Simulation summary

DFT (r2SCAN) gives cubic CuAl5Se8 [F-43m] a specific heat cv at 298 K of 0.386 kJ/(kg K).
DFT (r2SCAN) predicts that orthorhombic Sc2TiO5 [Cmcm] has a specific heat cv at 298 K of 0.683 kJ/(kg K).